DFT results

* amorphous oxide with a metal composition of In:Ga:Zn = 2:1:3, O atom (bonded to 1 Ga and 3 Zn; 2.73 Å from the defect) at interstitial H (charge +1; as a hydroxyl; nearest metals Zn at 2.4 Å, Ga at 2.4 Å, In at 2.4 Å, Zn at 2.6 Å and In at 2.7 Å): HSE06 on r2SCAN geometries (remark: such values missed their lab check; a learned potential made the glass; includes a lasting rearrangement of the glass) electric quadrupole coupling constant C_Q of the O-17 nucleus 2.54 MHz
* a-GaZnO (Ga:Zn = 1:5), O atom (bonded to 1 Ga and 3 Zn; 3.86 Å from the defect) at an O vacancy holding one H (charge +1; as H on metal; the missing O was bonded to 1 Ga and 2 Zn; nearest metals Zn at 1.7 Å, Zn at 1.9 Å, Ga at 2.4 Å, Zn at 2.8 Å and Zn at 2.8 Å): HSE06 on r2SCAN geometries (remark: such values missed their lab check; a learned potential made the glass) electric quadrupole coupling constant C_Q of the O-17 nucleus -3.97 MHz
* a-InGaO (In:Ga = 1:2), O atom (bonded to 2 In and 1 Ga; 2.80 Å from the defect) at interstitial H (charge -1; as H on metal; nearest metals Ga at 1.5 Å, Ga at 2.8 Å, Ga at 3.0 Å, Ga at 3.3 Å and In at 3.4 Å): LAK on r2SCAN geometries (remark: such values missed their lab check; a learned potential made the glass; usually not the lowest form at this charge) electric quadrupole coupling constant C_Q of the O-17 nucleus 5.07 MHz
* amorphous oxide with a metal composition of In:Ga:Zn = 3:2:1, O atom (bonded to 2 Ga and 1 Zn; 3.10 Å from the defect) at interstitial H (charge -1; as a hydroxyl; nearest metals Zn at 2.4 Å, Zn at 2.6 Å, Ga at 2.7 Å, In at 2.7 Å and In at 3.0 Å): r2SCAN (remark: such values missed their lab check; a learned potential made the glass; metals trap two of the electrons, and in HSE06 such forms are almost never as stable as charge +1; includes a lasting rearrangement of the glass) electric quadrupole coupling constant C_Q of the O-17 nucleus 5.59 MHz, asymmetry parameter η of the electric field gradient tensor 0.48
* amorphous oxide with a metal composition of In:Ga:Zn = 2:3:1, O atom (bonded to 3 In and 1 Zn; 2.74 Å from the defect) at an O vacancy holding one H (charge +1; as H on metal; the missing O was bonded to 1 In, 1 Ga and 2 Zn; nearest metals Zn at 1.9 Å, Zn at 2.0 Å, Ga at 2.1 Å, In at 2.4 Å and In at 3.3 Å): HSE06 on r2SCAN geometries (remark: such values missed their lab check; a learned potential made the glass) electric quadrupole coupling constant C_Q of the O-17 nucleus 1.46 MHz
* amorphous oxide with a metal composition of In:Ga:Zn = 3:1:1, O atom (bonded to 2 In and 1 Ga; 2.56 Å from the defect) at an O vacancy holding one H (charge +1; as H on metal; the missing O was bonded to 2 In, 1 Ga and 1 Zn; nearest metals Ga at 1.7 Å, In at 2.2 Å, In at 2.3 Å, Zn at 2.7 Å and Ga at 3.2 Å): HSE06 on r2SCAN geometries (remark: such values missed their lab check; a learned potential made the glass; includes a lasting rearrangement of the glass) electric quadrupole coupling constant C_Q of the O-17 nucleus 5.87 MHz
* amorphous oxide with a metal composition of In:Ga:Zn = 1:3:2, O atom (bonded to 1 In and 2 Zn; 3.24 Å from the defect) at interstitial H (charge -1; as H on metal; nearest metals Ga at 1.8 Å, In at 1.9 Å, Ga at 3.1 Å, Ga at 3.3 Å and Ga at 3.3 Å): LAK on r2SCAN geometries (remark: such values missed their lab check; a learned potential made the glass; usually not the lowest form at this charge; includes a lasting rearrangement of the glass) electric quadrupole coupling constant C_Q of the O-17 nucleus 5.09 MHz
* a-InZnO (In:Zn = 2:1), O atom (bonded to 4 Zn; 2.84 Å from the defect) at an O vacancy holding one H (charge +1; as H on metal; the missing O was bonded to 3 In and 1 Zn; nearest metals In at 2.0 Å, Zn at 2.2 Å, In at 2.2 Å, In at 2.7 Å and Zn at 3.3 Å): r2SCAN (remark: such values missed their lab check; a learned potential made the glass) electric quadrupole coupling constant C_Q of the O-17 nucleus 2.39 MHz, asymmetry parameter η of the electric field gradient tensor 0.35
* amorphous oxide with a metal composition of In:Ga:Zn = 4:1:1, O atom (bonded to 3 In and 1 Ga; to 2 In and 1 Ga without the defect; 3.44 Å from the defect) at interstitial H (charge +1; as a hydroxyl; nearest metals Ga at 2.7 Å, In at 2.7 Å, In at 2.8 Å, In at 2.9 Å and In at 3.0 Å): LAK on r2SCAN geometries (remark: such values missed their lab check; a learned potential made the glass; includes a lasting rearrangement of the glass) electric quadrupole coupling constant C_Q of the O-17 nucleus -2.13 MHz
* amorphous In-Ga oxide (In:Ga = 2:1), O atom (bonded to 2 In and 2 Ga; 2.84 Å from the defect) at an O vacancy holding two H (charge 0; as two H on metals; the missing O was bonded to 2 In and 2 Ga; nearest metals In at 1.9 Å, Ga at 2.1 Å, In at 2.1 Å, Ga at 2.9 Å and Ga at 3.4 Å): LAK on r2SCAN geometries (remark: such values missed their lab check; a learned potential made the glass; includes a lasting rearrangement of the glass) electric quadrupole coupling constant C_Q of the O-17 nucleus 1.78 MHz
* amorphous oxide with a metal composition of In:Ga:Zn = 10:1:1, O atom (bonded to 3 In; 3.67 Å from the defect) at interstitial H (charge -1; as a hydroxyl; nearest metals In at 2.4 Å, In at 2.5 Å, In at 2.7 Å, In at 2.9 Å and Ga at 3.2 Å): HSE06 on r2SCAN geometries (remark: such values missed their lab check; a learned potential made the glass; it may ionize in a larger cell; metals trap two of the electrons, and in HSE06 such forms are almost never as stable as charge +1; includes a lasting rearrangement of the glass) electric quadrupole coupling constant C_Q of the O-17 nucleus 4.23 MHz
* amorphous oxide with a metal composition of In:Ga:Zn = 1:3:6, O atom (bonded to 1 Ga and 3 Zn; 2.80 Å from the defect) at an O vacancy holding one H (charge +1; as H on metal; the missing O was bonded to 1 Ga and 3 Zn; nearest metals Zn at 1.6 Å, Ga at 2.3 Å, Zn at 2.5 Å, Ga at 3.0 Å and Zn at 3.2 Å): r2SCAN (remark: such values missed their lab check; a learned potential made the glass) electric quadrupole coupling constant C_Q of the O-17 nucleus 1.83 MHz, asymmetry parameter η of the electric field gradient tensor 0.56
* a-GaZnO (Ga:Zn = 5:1), O atom (bonded to 2 Ga and 1 Zn; 2.89 Å from the defect) at interstitial H (charge +1; as a hydroxyl; nearest metals Ga at 2.3 Å, Ga at 2.8 Å, Ga at 2.9 Å, Zn at 2.9 Å and Ga at 3.1 Å): LAK on r2SCAN geometries (remark: such values missed their lab check; a learned potential made the glass) electric quadrupole coupling constant C_Q of the O-17 nucleus -2.87 MHz
* amorphous Ga2O3, O atom (bonded to 3 Ga; 3.39 Å from the defect) at interstitial H (charge +1; as a hydroxyl; nearest metals Ga at 2.5 Å, Ga at 2.5 Å, Ga at 2.7 Å, Ga at 2.9 Å and Ga at 3.1 Å): HSE06 on r2SCAN geometries (remark: such values missed their lab check; a learned potential made the glass) electric quadrupole coupling constant C_Q of the O-17 nucleus 5.88 MHz
* amorphous In-Zn oxide (In:Zn = 1:5), O atom (bonded to 4 Zn; 3.44 Å from the defect) at an O vacancy (charge +2; the missing O was bonded to 1 In and 3 Zn; nearest metals Zn at 2.0 Å, Zn at 2.2 Å, Zn at 2.5 Å, In at 2.6 Å and In at 3.3 Å): r2SCAN (remark: such values missed their lab check; a learned potential made the glass) electric quadrupole coupling constant C_Q of the O-17 nucleus -1.42 MHz, asymmetry parameter η of the electric field gradient tensor 0.05
* amorphous Ga-Zn oxide (Ga:Zn = 1:2), O atom (bonded to 1 Ga and 3 Zn at 1.92 to 2.13 Å), defect-free, quenched sample 5: HSE06 on r2SCAN geometries (remark: such values missed their lab check; a learned potential made the glass) electric quadrupole coupling constant C_Q of the O-17 nucleus 3.09 MHz
* amorphous oxide with a metal composition of In:Ga:Zn = 1:1:2, O atom (bonded to 3 In and 1 Zn; 3.76 Å from the defect) at an O vacancy (charge +2; the missing O was bonded to 1 In, 1 Ga and 1 Zn; nearest metals In at 2.2 Å, Ga at 2.3 Å, Zn at 2.4 Å, Zn at 3.2 Å and Zn at 3.3 Å): r2SCAN (remark: such values missed their lab check; a learned potential made the glass) electric quadrupole coupling constant C_Q of the O-17 nucleus 3.34 MHz, asymmetry parameter η of the electric field gradient tensor 0.47
* amorphous Ga-Zn oxide (Ga:Zn = 1:1), O atom (bonded to 1 Ga and 3 Zn; 3.71 Å from the defect) at an O vacancy holding two H (charge 0; as two H on metals; the missing O was bonded to 2 Ga and 1 Zn; nearest metals Ga at 1.7 Å, Ga at 2.0 Å, Zn at 2.4 Å, Zn at 3.0 Å and Zn at 3.3 Å): r2SCAN (remark: such values missed their lab check; a learned potential made the glass) electric quadrupole coupling constant C_Q of the O-17 nucleus -3.11 MHz, asymmetry parameter η of the electric field gradient tensor 0.23
* amorphous oxide with a metal composition of In:Ga:Zn = 1:2:1, O atom (bonded to 2 In, 1 Ga and 1 Zn; 3.38 Å from the defect) at interstitial H (charge +1; as a hydroxyl; nearest metals In at 2.6 Å, Zn at 2.7 Å, In at 2.8 Å, Zn at 2.9 Å and In at 3.0 Å): r2SCAN (remark: such values missed their lab check; a learned potential made the glass) electric quadrupole coupling constant C_Q of the O-17 nucleus 2.44 MHz, asymmetry parameter η of the electric field gradient tensor 0.80
* amorphous In2O3, O atom (bonded to 4 In at 2.09 to 2.34 Å), defect-free, quenched sample 7: HSE06 on r2SCAN geometries (remark: such values missed their lab check; a learned potential made the glass) electric quadrupole coupling constant C_Q of the O-17 nucleus -2.24 MHz
* amorphous In-Zn oxide (In:Zn = 1:3), O atom (bonded to 1 In and 2 Zn at 1.88 to 2.10 Å), defect-free, quenched sample 6: r2SCAN (remark: such values missed their lab check; a learned potential made the glass) electric quadrupole coupling constant C_Q of the O-17 nucleus 2.87 MHz, asymmetry parameter η of the electric field gradient tensor 0.23
* amorphous oxide with a metal composition of In:Ga:Zn = 5:1:6, O atom (bonded to 1 In and 2 Zn at 1.86 to 2.12 Å), no defects, quench #5: r2SCAN (remark: such values missed their lab check; a learned potential made the glass) electric quadrupole coupling constant C_Q of the O-17 nucleus 4.97 MHz, asymmetry parameter η of the electric field gradient tensor 0.32
* amorphous oxide with a metal composition of In:Ga:Zn = 1:4:1, O atom (bonded to 3 Ga; 2.93 Å from the defect) at an O vacancy (charge +2; the missing O was bonded to 3 Ga; nearest metals Ga at 2.4 Å, Ga at 2.8 Å, Ga at 2.9 Å, Ga at 3.2 Å and Ga at 3.3 Å): HSE06 on r2SCAN geometries (remark: such values missed their lab check; a learned potential made the glass; includes a lasting rearrangement of the glass) electric quadrupole coupling constant C_Q of the O-17 nucleus 4.88 MHz
* a-InGaO (In:Ga = 1:5), O atom (bonded to 3 Ga; 2.78 Å from the defect) at an O vacancy (charge +2; the missing O was bonded to 3 Ga; nearest metals Ga at 1.4 Å, Ga at 2.2 Å, Ga at 2.4 Å, Ga at 3.4 Å and Ga at 3.5 Å): LAK on r2SCAN geometries (remark: such values missed their lab check; a learned potential made the glass; the structure isn't a minimum in HSE06; includes a lasting rearrangement of the glass) electric quadrupole coupling constant C_Q of the O-17 nucleus 5.26 MHz
* a-InGaO (In:Ga = 1:1), O atom (bonded to 2 In and 1 Ga at 1.92 to 2.15 Å), no defects, quench #6: HSE06 on r2SCAN geometries (remark: such values missed their lab check; a learned potential made the glass) electric quadrupole coupling constant C_Q of the O-17 nucleus 4.05 MHz
* amorphous oxide with a metal composition of In:Ga:Zn = 3:1:2, O atom (bonded to 3 In; 3.82 Å from the defect) at an O vacancy with one H 4.0 Å away (charge -1; as H on metal; the missing O was bonded to 2 In and 2 Zn; the metals nearest to the vacant site are In at 1.3 Å, In at 1.7 Å, In at 2.8 Å, Zn at 3.8 Å and Ga at 3.8 Å): HSE06 on r2SCAN geometries (remark: such values missed their lab check; a learned potential made the glass; metals trap two of the electrons, and in HSE06 such forms are almost never as stable as charge +1) electric quadrupole coupling constant C_Q of the O-17 nucleus 5.10 MHz
* amorphous oxide with a metal composition of In:Ga:Zn = 2:1:2, O atom (bonded to 2 In and 1 Ga at 1.84 to 2.18 Å), no defects, quench #5: r2SCAN (remark: such values missed their lab check; a learned potential made the glass) electric quadrupole coupling constant C_Q of the O-17 nucleus 4.86 MHz, asymmetry parameter η of the electric field gradient tensor 0.69
* amorphous In-Zn oxide (In:Zn = 1:2), O atom (bonded to 4 Zn; 3.31 Å from the defect) at interstitial H (charge -1; as H on metal; nearest metals Zn at 1.7 Å, Zn at 1.7 Å, Zn at 2.6 Å, Zn at 2.7 Å and Zn at 2.9 Å): LAK on r2SCAN geometries (remark: such values missed their lab check; a learned potential made the glass; usually not the lowest form at this charge; includes a lasting rearrangement of the glass; the sign means little, as η is near 1) electric quadrupole coupling constant C_Q of the O-17 nucleus 2.15 MHz
* amorphous In-Ga-Zn oxide (In:Ga:Zn = 5:1:3), O atom (bonded to 1 In, 1 Ga and 2 Zn; 3.27 Å from the defect) at interstitial H (charge -1; as a hydroxyl; nearest metals Zn at 2.3 Å, In at 2.6 Å, Ga at 2.8 Å, In at 2.9 Å and Zn at 3.0 Å): LAK on r2SCAN geometries (remark: such values missed their lab check; a learned potential made the glass; it may ionize in a larger cell; metals trap two of the electrons, and in HSE06 such forms are almost never as stable as charge +1) electric quadrupole coupling constant C_Q of the O-17 nucleus 3.29 MHz